Computed values

crystal  space group  measured  functional  result
WTa2Ru5  No. 42  -  DFT-r2SCAN  crystal density 14.63 g/cc; mean nearest-neighbour (NN) spacing 2.638 Å; unit-cell edge length a 5.758 Å; b-axis length 8.886 Å; c-axis length 9.324 Å; average of the 12 shortest interatomic distances from the Ta site 2.780 Å
Na2YSbSe4  No. 10  -  DFT-r2SCAN  crystal density 4.615 g/cc; mean nearest-neighbour (NN) spacing 2.914 Å; unit-cell edge length a 7.194 Å; b-axis length 4.128 Å; c-axis length 7.335 Å; ∠(a, c) of the conventional cell 108.9 deg
Th3P4  No. 166  Th3P4 (cubic, I-43d): density 8.44 g/cm³ (298 K)  DFT-PBEsol  crystal density 8.045 g/cc; mean nearest-neighbour (NN) spacing 2.825 Å; unit-cell edge length a 4.650 Å; c-axis length 27.12 Å; mean first-shell distance ⟨R⟩ for the P site 2.835 Å
BaPt3Ga2  P6/mmm  -  DFT-r2SCAN  crystal density 12.50 g/cc; mean nearest-neighbour (NN) spacing 2.717 Å; unit-cell edge length a 5.760 Å; c-axis length 3.985 Å; average of the 6 shortest interatomic distances from the Ga site 2.595 Å
InGa7Sb8  F-43m  -  DFT-r2SCAN  crystal density 5.528 g/cc; mean nearest-neighbour (NN) spacing 2.667 Å; unit-cell edge length a 12.37 Å; avg. distance from In to its 4 NNs 2.770 Å; avg. distance from Ga to its 4 NNs 2.667 Å
LaIrSiP  P4/nmm  -  DFT-r2SCAN  crystal density 8.086 g/cc; mean nearest-neighbour (NN) spacing 2.464 Å; unit-cell edge length a 4.149 Å; c-axis length 9.310 Å; mean first-shell distance ⟨R⟩ for the P site 2.234 Å
GaAlBP3  Imm2  -  DFT-r2SCAN  crystal density 3.206 g/cc; mean nearest-neighbour (NN) spacing 2.204 Å; unit-cell edge length a 3.602 Å; b-axis length 3.620 Å; c-axis length 15.92 Å; average of the 4 shortest interatomic distances from the P site 2.245 Å
Sc3Au2Pt  No. 123  -  DFT-r2SCAN  crystal density 10.66 g/cc; mean nearest-neighbour (NN) spacing 2.889 Å; unit-cell edge length a 3.355 Å; c-axis length 10.02 Å; average of the 8 shortest interatomic distances from the Pt site 2.858 Å
Cu2SnSb2  R-3m  -  DFT-r2SCAN  crystal density 7.686 g/cc; mean nearest-neighbour (NN) spacing 2.668 Å; unit-cell edge length a 4.020 Å; c-axis length 22.66 Å; average of the 6 shortest interatomic distances from the Cu site 2.685 Å
BaF2  No. 189  BaF2 (phase not stated): density 4.89 g/cm³ (cubic)  DFT-r2SCAN  crystal density 5.466 g/cc; mean nearest-neighbour (NN) spacing 2.664 Å; unit-cell edge length a 6.813 Å; c-axis length 3.975 Å; shortest Ba–X distance (X any atom) 2.572 Å
VPdNi2Ge2  No. 99  -  DFT-r2SCAN  crystal density 8.740 g/cc; mean nearest-neighbour (NN) spacing 2.414 Å; unit-cell edge length a 3.588 Å; c-axis length 6.199 Å; average of the 9 shortest interatomic distances from the V site 2.653 Å
HfIrSi2  No. 31  -  DFT-r2SCAN  crystal density 11.73 g/cc; mean nearest-neighbour (NN) spacing 2.534 Å; unit-cell edge length a 3.996 Å; b-axis length 5.766 Å; c-axis length 5.245 Å; average of the 7 shortest interatomic distances from the Ir site 2.526 Å
WCu2  No. 191  -  DFT-r2SCAN  crystal density 13.39 g/cc; mean nearest-neighbour (NN) spacing 2.459 Å; unit-cell edge length a 4.173 Å; c-axis length 2.557 Å; average of the 14 shortest interatomic distances from the W site 2.703 Å
YHfPdCu  No. 216  -  DFT-r2SCAN  crystal density 9.445 g/cc; mean nearest-neighbour (NN) spacing 2.923 Å; unit-cell edge length a 6.750 Å; average of the 8 shortest interatomic distances from the Hf site 2.923 Å
ZrAuAl  F-43m  -  DFT-r2SCAN  crystal density 8.404 g/cc; mean nearest-neighbour (NN) spacing 2.724 Å; unit-cell edge length a 6.292 Å; average of the 4 shortest interatomic distances from the Zr site 2.724 Å
CdHgBe2Te4  No. 156  -  DFT-HSE06  crystal density 6.122 g/cc; mean nearest-neighbour (NN) spacing 2.579 Å; unit-cell edge length a 4.271 Å; c-axis length 14.44 Å; average of the 4 shortest interatomic distances from the Be site 2.540 Å
Cd4SSeTe2  No. 25  -  r²SCAN+rVV10  crystal density 6.654 g/cc; mean nearest-neighbour (NN) spacing 2.715 Å; unit-cell edge length a 4.255 Å; b-axis length 11.12 Å; c-axis length 4.302 Å; mean first-shell distance ⟨R⟩ for the Cd site 2.756 Å
Ru4CuPtAl6  No. 12  -  DFT-r2SCAN  crystal density 8.588 g/cc; mean nearest-neighbour (NN) spacing 2.551 Å; unit-cell edge length a 8.316 Å; b-axis length 6.108 Å; c-axis length 6.613 Å; ∠(a, c) of the conventional cell 108.3 deg
Sr2ScBiO6  R-3  -  DFT-PBEsol  crystal density 6.365 g/cc; mean nearest-neighbour (NN) spacing 2.165 Å; unit-cell edge length a 5.817 Å; c-axis length 14.03 Å; average of the 12 shortest interatomic distances from the Sr site 2.908 Å
TiPt2Ni  No. 123  -  DFT-r2SCAN  crystal density 14.83 g/cc; mean nearest-neighbour (NN) spacing 2.685 Å; unit-cell edge length a 3.861 Å; c-axis length 3.732 Å; average of the 12 shortest interatomic distances from the Ti site 2.700 Å
PbTe3  No. 123  -  DFT-r2SCAN  crystal density 7.258 g/cc; mean nearest-neighbour (NN) spacing 3.218 Å; unit-cell edge length a 4.551 Å; c-axis length 6.517 Å; average of the 6 shortest interatomic distances from the Pb site 3.232 Å
Na3AuC4N4  No. 161  -  DFT-r2SCAN  crystal density 3.163 g/cc; mean nearest-neighbour (NN) spacing 1.563 Å; unit-cell edge length a 9.428 Å; c-axis length 15.14 Å; average of the 8 shortest interatomic distances from the Na site 2.714 Å
Al4BNPAs3  No. 8  -  DFT-r2SCAN  crystal density 3.579 g/cc; mean nearest-neighbour (NN) spacing 2.122 Å; unit-cell edge length a 12.30 Å; b-axis length 3.767 Å; c-axis length 9.067 Å; ∠(a, c) of the conventional cell 120.9 deg
CaGeP2  I-42d  -  DFT-HSE06  crystal density 3.143 g/cc; mean nearest-neighbour (NN) spacing 2.452 Å; unit-cell edge length a 6.661 Å; c-axis length 8.318 Å; average of the 4 shortest interatomic distances from the Ca site 2.892 Å